Computed values

Q: What does transition-state theory on HSE06-D3(BJ)//r²SCAN+rVV10 give for the reaction OH* + AcOH → OAc* + H2O (AcOH = acetic acid) on amorphous HfO$_{2}$ with 6.7 OH per 100 Å² of surface (supercell area 1.19 nm², p$_{gas}$ = 10 Pa) (remark: not checked against measurements; one patch of a glass that a learned potential made; with estimated vibrations)?
A: The Arrhenius activation energy of desorption of the gaseous product (250 °C) is 0.42 eV and the log10 of the rate constant of desorption of the gaseous product in s⁻¹ (250 °C) is 11.9.

Task: estimate the transition-state theory on optB88-vdW//r²SCAN+rVV10 result for the reaction NH2* + triazole → C2H2N3* + NH3 (triazole = 1,2,4-triazole) on a-Si$_{3}$N$_{4}$ surface bearing 4.3 NH$_{2}$ groups and 4.3 NH groups per nm² (supercell area 1.16 nm², p$_{gas}$ = 10 Pa) (remark: not checked against measurements; its edge-sharing tetrahedra may be unusually reactive; one patch of a glass that a learned potential made; the slab has a lower form).
Answer: Arrhenius activation energy of desorption of the gaseous product (250 °C) 0.36 eV and log10 of the rate constant of desorption of the gaseous product in s⁻¹ (250 °C) 11.3